First-principles data

amorphous SiO2 (4.1 F nm⁻²), ligand transfer F* + Zn(CH3)2 → CH3* + ZnF(CH3), which hands CH3 to a top Si atom (originally bonded to 3 O and 1 F), A = 1.45 nm² per surface cell by HSE06-D3(BJ)//r²SCAN+rVV10 (remark: not checked against measurements; one patch of a glass that a learned potential made; the surface is metastable, as it has a lower form) → ΔE_ads before reaction (negative if bound) -0.44 eV, energy of the separated products relative to the separated reactants 0.25 eV, energy of the adsorbed products relative to the separated reactants, before desorption -0.21 eV, desorption energy of the volatile product 0.46 eV